Simulation summary

PET-OMAD-S (machine-learned potential) gives HfAg intermetallic (#51) a B0 of 121 GPa.
r2SCAN predicts that MgCd2SeTe2 (P3m1) (remark: doubtful: it includes the strain energy of another functional's geometry) has a formation energy of -0.82 eV per atom.
PET-MAD-S 1.6 (machine-learned potential) gives BaCdF4 (Cmc21) a frequency of the lowest Γ-point optical mode (negative values denote imaginary frequencies) of 61.03 cm^-1.
r2SCAN predicts that InGa2Ge (P4/mmm) has a formation energy of 0.24 eV per atom.
PBEsol predicts that Nb2VC3 (P-3m1) has an atomic volume of 10.3 Å^3/atom.
vdW-DF2 predicts that LaIrGa₃ intermetallic (#107) has an atomic volume of 22.5 Å^3/atom.
BLYP predicts that Ti₆NbMo₂Ni₃ intermetallic (#65) (remark: doubtful: it includes the strain energy of another functional's geometry) has a formation energy of -0.25 eV per atom.
MACE-MPA-0 (machine-learned potential) gives KRhSe₂ (potassium rhodium selenide) (#164) an atomic volume of 24.2 Å^3/atom.
r2SCAN gives K2Au2Se3S (Amm2) (on the lattice of Rb2Au2Se3S) (remark: without LO-TO splitting) a highest phonon wavenumber at q = 0 (without LO–TO splitting) of 305 cm^-1.
SevenNet-0 (machine-learned potential) gives Mg₂SiTe₂Se₂ (#42) (remark: doubtful: it relaxed to a cell whose proportions differ from the given one's by over 8%) a transverse sound velocity vt of the polycrystalline aggregate of 1.636 km s⁻¹ and a ΘD (elastic) of 175.4 K.
BEEF-vdW predicts that Ni₂CuSn intermetallic (#119) has an average DOS within approximately ±0.2 eV of the Fermi level of 0.619 states/eV per atom, a Fermi velocity averaged over the Fermi surface of 5.238 10⁵ m/s, an intraband plasma frequency ωp (isotropic average) of 5.971 eV, a ħω_p,ab of 5.920 eV, a free-carrier plasma energy in the c direction of 6.072 eV and an orientation-averaged ρλ product of 7.724 10⁻¹⁶ Ω m².
PBEsol gives ScIn2AlN4 (R3m) (+2% biaxial strain in the (0001) plane) an atomic volume of 11.5 Å^3/atom.